Formula; Symmetry; Method; Remark; Total energy with respect to the Cmmm structure [meV atom⁻¹]
NbW; Fd-3m; PET-OMat-S (machine-learned potential); -; -15.74
V4C3; C2/m, monoclinic; vdW-DF2; doubtful: it includes the strain energy of another functional's geometry; 33.99